Simulation summary

| Formula | Case | Theory | Remark | Result |
|---|---|---|---|---|
| a-HfO2 with an OH site density of 6.7 sites/nm² | reaction O-H* + MoCl5 → O-MoCl4* + HCl at a full inhibitor layer of butylphosphonic acid (bound by BuPO3H2 + OH* → PC4H10O3* + H2O; 3.3 per nm²), cell footprint 1.19 nm² | rev-vdW-DF2//r2SCAN+rVV10 | not checked against measurements; one patch of a glass that a learned potential made; the separated products may be too high | E(separated products) − E(separated reactants) -0.62 eV |
| reaction Ru(hfac)2(CO)2* → Ru(hfac)2(CO)* + CO* on Ru(0001) | hfac: hexafluoroacetylacetonate | r2SCAN+rVV10//rev-vdW-DF2 | this method puts whole depositions too far uphill | reaction energy relative to isolated adsorbed species, without coadsorbate interactions -1.77 eV |
| reaction cyclo[CH2CH2CH2CHCH]* → cyclo[CH2CH2CHCHCH]* + H* on Mo/Si-terminated tetragonal MoSi2(110) | - | r2SCAN+rVV10//rev-vdW-DF2 | not checked against measurements | reaction energy relative to isolated adsorbed species, without coadsorbate interactions 0.25 eV |
| amorphous Si3N4 with 4.3×10¹⁴ cm⁻² NH2 and 4.3×10¹⁴ cm⁻² NH | reaction [C5H7O2]* + MoCp2H2 → H* + [C5H7O2]MoH(C5H5)2 (MoCp2H2 = bis(cyclopentadienyl)dihydridomolybdenum) at a full inhibitor layer of acetylacetone (enol) (bound by Hacac + NH2* → C5H7O2* + NH3; 3.4 per nm²), less one molecule per cell,, cell footprint 1.16 nm² | optB88-vdW//r2SCAN+rVV10 | not checked against measurements; its edge-sharing tetrahedra may be unusually reactive; one patch of a glass that a learned potential made; the separated products may be too high; the slab has a lower form | E(separated products) − E(separated reactants) 1.46 eV |
| the reaction Ti(N(CH3)2)4* + H* → Ti(N(CH3)2)3* + HN(CH3)2* on Al-terminated γ-TiAl(110) | - | RPBE//rev-vdW-DF2 | this method puts whole depositions too far uphill | reaction energy relative to isolated adsorbed species, without coadsorbate interactions -1.06 eV |
| decomposition of surface-bound CH3C(O)CHCCHCH to surface-bound CH3C(O)CHCCHC and hydrogen adatom on Ir(111) | - | optB88-vdW//rev-vdW-DF2 | not checked against measurements | reaction energy relative to isolated adsorbed species, without coadsorbate interactions 0.10 eV |
| SiC (4H polytype, (0001) surface, one H bound to each top Si) | reaction Si-H* + Ru(EtCp)2 → Si-Ru(EtCp)* + EtCpH (Ru(EtCp)2 = bis(ethylcyclopentadienyl)ruthenium), cell footprint 0.98 nm² | HSE06-D3(BJ)//r2SCAN+rVV10 with a ωB97M-V cluster correction | not checked against measurements; on the hexagonally stacked one of this polytype's two terraces | E(separated products) − E(separated reactants) 1.52 eV |
| reaction Al(N(CH3)2)(CH3)* → Al(CH3)* + N(CH3)2* on Mo(111) | - | rev-vdW-DF2 | this method puts whole depositions too far uphill | reaction energy relative to isolated adsorbed species, without coadsorbate interactions 0.08 eV |
| the reaction SiI2CH2CHCH2* → SiICH2CHCH2* + I* on Si-terminated PtSi(011) (axes b < a < c) | - | r2SCAN+rVV10//rev-vdW-DF2 | not checked against measurements | reaction energy relative to isolated adsorbed species, without coadsorbate interactions -0.43 eV |
| (111) surface of silicon with every outermost atom terminated by a single hydrogen atom | etch step (*Si)Si(OH)3 → *Si(OH) + Si(OH)2(g) (Si(OH)2 leaving), computational cell spanning 1.15 nm² in the surface plane | RPBE//r2SCAN+rVV10 | r2SCAN+rVV10 missed its lab check on desorption | reaction energy (products separated) 1.46 eV |
| the reaction RhF* → Rh* + F* on Rh(111) | - | rev-vdW-DF2 | this method puts whole depositions too far uphill | reaction energy relative to isolated adsorbed species, without coadsorbate interactions 0.64 eV |
| the reaction CH2NCH* → CH2NC* + H* on Cu(111) | - | RPBE//rev-vdW-DF2 | not checked against measurements | reaction energy relative to isolated adsorbed species, without coadsorbate interactions -0.10 eV |
| SiCl2CH2CHCH2* → CH2CHCH2* + SiCl2* on Ni/Si-terminated NiSi(111) | - | rev-vdW-DF2 | not checked against measurements | reaction energy relative to isolated adsorbed species, without coadsorbate interactions -0.42 eV |
| methylated a-SiO2 representing SiOCH, with surface densities of 2.8 nm⁻² for Si-CH3 and 1.4 nm⁻² for OH | reaction [C2H3O2]* + Ru(tmm)(CO)3 → [C2H3O2]Ru(tmm)(CO)2* + CO (Ru(tmm)(CO)3 = tricarbonyl(trimethylenemethane)ruthenium) at a full inhibitor layer of acetic acid (bound by AcOH + OH* → C2H3O2* + H2O; 0.7 per nm²), cell footprint 1.45 nm² | optB88-vdW//r2SCAN+rVV10 | not checked against measurements; one patch of a glass that a learned potential made; the slab may have a lower form | energy change of reaction from isolated reactants to adsorbed products 0.92 eV; E(separated products) − E(separated reactants) 1.15 eV |
| the reaction Al(C2H5)2(Cp)* → Al(C2H5)(Cp)* + C2H5* on Al/Sc-terminated Al3Sc(111) | - | rev-vdW-DF2 | this method puts whole depositions too far uphill | reaction energy relative to isolated adsorbed species, without coadsorbate interactions -0.08 eV |
| the reaction CH3CH(CH3)NCHCNC(CH2)CH3* → CH3CH(CH3)NCHC* + CH3C(CH2)N* on Si-terminated NiSi2(111) | - | optB88-vdW//rev-vdW-DF2 | not checked against measurements | reaction energy relative to isolated adsorbed species, without coadsorbate interactions -0.08 eV |
| RuCl4* + SiH3* → RuCl3* + SiH3Cl* on Ru/Si-terminated RuSi(110) (CsCl-type) | - | r2SCAN+rVV10//rev-vdW-DF2 | this method puts whole depositions too far uphill | reaction energy relative to isolated adsorbed species, without coadsorbate interactions -0.36 eV |
| cyclo[CCHCHCHCH]_ads → cyclo[CCCHCHCH]_ads + H_ads at the Al/Co-terminated CoAl(110) surface | - | RPBE//rev-vdW-DF2 | not checked against measurements | reaction energy relative to isolated adsorbed species, without coadsorbate interactions -0.54 eV |
| (2×1)-reconstructed Si0.5Ge0.5(100) with each dimer atom capped by one Cl | reaction Cl* + B2H6 → H* + B2H5Cl, cell footprint 1.22 nm² | rev-vdW-DF2//r2SCAN+rVV10 | not checked against measurements; one random arrangement of the alloy | energy change of reaction from isolated reactants to adsorbed products 0.21 eV; E(separated products) − E(separated reactants) 0.24 eV; E_des of the gaseous product 0.04 eV |
| the reaction CH3OH* → CH3O* + H* on Si-terminated tetragonal WSi2(112) | - | RPBE//rev-vdW-DF2 | not checked against measurements | reaction energy relative to isolated adsorbed species, without coadsorbate interactions -1.45 eV |
| decomposition of surface-bound NH2N to surface-bound NH2 and nitrogen adatom on W(110) | - | RPBE//rev-vdW-DF2 | not checked against measurements | reaction energy relative to isolated adsorbed species, without coadsorbate interactions -1.95 eV |
| the reaction CHCC* → CH* + C2* on Si-terminated CoSi2(111) precovered with 8.1 O per nm² | 1.12 nm² cell | optB88-vdW//rev-vdW-DF2 | not checked against measurements; the surface itself rearranges; the layer rearranges into a lower form than its reference; an adsorbed state may be short-lived; the layer has a lower arrangement that the search missed; the search may have missed a lower arrangement of the layer; may include a further rebuilding of the surface | reaction energy relative to isolated adsorbed species, without coadsorbate interactions 1.12 eV |
| the reaction SiHF* → SiF* + H* on Si-terminated NbSi2(10-12) | - | RPBE//rev-vdW-DF2 | not checked against measurements; the surface itself rearranges | reaction energy relative to isolated adsorbed species, without coadsorbate interactions -0.45 eV |
| H2O* dissociation to OH* and H* on the Al/Ni-terminated NiAl(110) surface at a preadsorbed O coverage of 10.7 nm⁻² | 0.94 nm² of surface per periodic cell | rev-vdW-DF2 | not checked against measurements; the surface itself rearranges; an adsorbed state may be short-lived | reaction energy relative to isolated adsorbed species, without coadsorbate interactions -0.32 eV |
| the reaction Al(N(CH3)2)2Cl* → Al(N(CH3)2)Cl* + N(CH3)2* on Al-terminated θ-CuAl2(001) | - | optB88-vdW//rev-vdW-DF2 | this method puts whole depositions too far uphill | reaction energy relative to isolated adsorbed species, without coadsorbate interactions 0.27 eV |
| a-Al2O3 with an OH site density of 7.2 sites/nm² | reaction O-H* + MoCl5 → O-MoCl4* + HCl at a full inhibitor layer of pivalic acid (bound by tBuCOOH + OH* → C5H9O2* + H2O; 3.6 per nm²), less one molecule per cell,, cell footprint 1.11 nm² | rev-vdW-DF2//r2SCAN+rVV10 | not checked against measurements; one patch of a glass that a learned potential made; the slab has a lower form | E(separated products) − E(separated reactants) 0.33 eV |
| bare TiN(100) | reaction [C4H10N]* + Ru(tmm)(CO)3 → [C4H10N]Ru(tmm)(CO)2* + CO (Ru(tmm)(CO)3 = tricarbonyl(trimethylenemethane)ruthenium) at a full inhibitor layer of butylamine (bound by BuNH2 → C4H10N* + ½ H2; 5.6 per nm²), less one molecule per cell,, 1.78 nm² cell | r2SCAN+rVV10 | not checked against measurements; the separated products may be too high | E(separated products) − E(separated reactants) 1.39 eV |
| CH3NH* dissociation into CH3* and NH* on Ni(111) | - | r2SCAN+rVV10//rev-vdW-DF2 | not checked against measurements | reaction energy relative to isolated adsorbed species, without coadsorbate interactions -0.51 eV |
| splitting of surface-bound MoO2Cl into surface-bound MoOCl and one oxygen adatom on the (001) face of beta-Mo2N terminated by molybdenum and nitrogen | - | optB88-vdW//rev-vdW-DF2 | this method puts whole depositions too far uphill | reaction energy relative to isolated adsorbed species, without coadsorbate interactions 0.24 eV |
| TiCl4* + SiCl3* → TiCl3* + SiCl4* on C54-TiSi2(111) (Si termination) | - | optB88-vdW//rev-vdW-DF2 | this method puts whole depositions too far uphill | reaction energy relative to isolated adsorbed species, without coadsorbate interactions 0.55 eV |
| dissociation of SiHCH3* into SiCH3* and H* on the Si-terminated TiSi(210) surface (lattice parameters b < c < a) | - | r2SCAN+rVV10//rev-vdW-DF2 | not checked against measurements | reaction energy relative to isolated adsorbed species, without coadsorbate interactions 0.44 eV |
| reaction AlH2(Cp)* → AlH2* + (Cp)* on Al-terminated Al3Ti(110) | - | rev-vdW-DF2 | this method puts whole depositions too far uphill | reaction energy relative to isolated adsorbed species, without coadsorbate interactions 0.50 eV |